DFT results

According to transition-state theory on optB88-vdW//r2SCAN+rVV10 (no better than guessing on published processes), the initial uptake of bis(ethylcyclopentadienyl)ruthenium after the inhibitor aniline (100 Pa; a layer with a one-molecule gap in each cell wherever it stays) on clean Ru(0001) versus OH/NH-terminated β-Si3N4(0001) (6.0 and 6.0 nm⁻², respectively) (precursor at 10 Pa) (remark: r2SCAN+rVV10 missed its lab check on sticking probabilities; first steps on ideal surfaces, not a film's selectivity; the slab has a lower form; this approach missed its lab check on selectivity; uptake on Ru(0001) may be too high) has a log10 of the uptake rate on Ru(0001) over that on hydroxylated Si3N4 at 150 °C of 19.1, a log10 of the uptake rate on Ru(0001) over that on hydroxylated Si3N4 at 250 °C of 15.2 and a log10 of the uptake rate on Ru(0001) over that on hydroxylated Si3N4 at 350 °C of 12.5.